DFT results

1. Mo4Nb3Ti (Pmmm), vanadium atom occupying a Nb lattice site (site 1 of 2), 1 of 12 replaced: r2SCAN+SOC (remark: doubtful: it includes the strain energy of another functional's geometry) substitution energy 0.22 eV
2. TaHf2SSe5, Bi atom occupying a Ta lattice site (Bi_Ta) in a sheet, 1 of 5 replaced: DFT (PBEsol) (remark: doubtful) substitution energy 1.89 eV
3. Ba2InTaO6 (Fm-3m), Lu substituting for Ba, 1 in 8: DFT (PBEsol) substitution energy 2.23 eV
4. InRuMg2 (P6_3/mmc), Pb atom occupying an In lattice site (Pb_In), 1 of 8 replaced: DFT-LDA (remark: doubtful: it includes the strain energy of another functional's geometry) substitution energy 0.41 eV
5. In3AgP2Te2 (P-4m2), Si atom occupying a P lattice site (Si_P), 1 of 8 replaced: DFT (PBEsol) substitution energy 1.03 eV
6. RuSc6P2 (P31m), Zr atom occupying a Sc lattice site (Zr_Sc) (11-fold site), 1 of 18 replaced: PET-OMat-S (machine-learned potential) substitution energy 0.03 eV
7. HfNAt, C substituting for N in a sheet, 1 in 8: DFT-LDA (remark: doubtful: it includes the strain energy of another functional's geometry) substitution energy 4.13 eV
8. Al2Zr3HfC2 (P3m1), Ge atom occupying a C lattice site (Ge_C) (next to 6 Zr), 1 of 8 replaced: r2SCAN meta-GGA substitution energy 3.13 eV